DFT results

formula & space group & case & theory & band gap of the r2SCAN starting point for G0W0 [eV] \\
\hline
calcium manganese oxide CaMn$_2$O$_4$ & I4$_1$/amd & start: r²SCAN & DFT (r2SCAN) & 1.61 \\
CuMn(CO$_3$)$_2$ & P$\bar{1}$ & start: r²SCAN & DFT (r2SCAN) & 0.54 \\
MnAs$_2$O$_6$ & P$\bar{3}$1m & - & DFT (r2SCAN) & 2.15 \\